Simulation summary

Crystal; Symmetry; System; Method; Vacuum work function [eV]
Si1 Ta1; Immm, No. 71; (011) face; r²SCAN; 4.61